First-principles data

| Compound | Case | Theory | Remark | Result |
|---|---|---|---|---|
| homogeneous gas-phase protolytic reaction between Al(OH)Cl2 and H2O producing Al(OH)2Cl and HCl | - | ωB97M-V//ωB97X-D3(BJ) | - | ΔH of reaction at 298 K 17.0 kJ mol⁻¹; Gibbs free energy of the products relative to the reactants at 100 °C and 1 bar 19.4 kJ mol⁻¹; Gibbs free energy of the products relative to the reactants at 200 °C and 1 bar 19.9 kJ mol⁻¹; Gibbs free energy of the products relative to the reactants at 300 °C and 1 bar 20.2 kJ mol⁻¹; Gibbs free energy of the products relative to the reactants at 400 °C and 1 bar 20.4 kJ mol⁻¹ |
| gas-phase abstraction step [Cu(dmap)2] + OH → [Cu(CH3N(CH2)CH2CH(CH3)O)(dmap)] + H2O | dmap: 1-dimethylamino-2-propoxide | PW6B95-D3(BJ)//ωB97X-D3(BJ) | the same calculation in ωB97M-V missed its lab check on transition metals' reaction enthalpies | ΔH of reaction at 298 K -170.9 kJ mol⁻¹ |
| gas-phase reaction MoCp2 + cyclo[NHSiH2NHSiH2] → MoH(cyclo[NSiH2NHSiH2])Cp2 | second reactant: a molecular model of a silazane ring of two Si; surface modeled: silicon nitride | ωB97M-V//ωB97X-D3(BJ) | not checked against measurements; a structure keeps a stray imaginary mode | ΔH of reaction at 298 K -79.0 kJ mol⁻¹; Gibbs free energy of the products relative to the reactants at 100 °C and 1 bar -9.0 kJ mol⁻¹; Gibbs free energy of the products relative to the reactants at 200 °C and 1 bar 10.4 kJ mol⁻¹; Gibbs free energy of the products relative to the reactants at 300 °C and 1 bar 29.7 kJ mol⁻¹; Gibbs free energy of the products relative to the reactants at 400 °C and 1 bar 48.9 kJ mol⁻¹ |
| abstraction reaction Ga(C2H5)3 + NH2 → Ga(C2H4)(C2H5)2 + NH3 in the gas phase | - | r²SCAN-D4//ωB97X-D3(BJ) | - | ΔH of reaction at 298 K -76.1 kJ mol⁻¹ |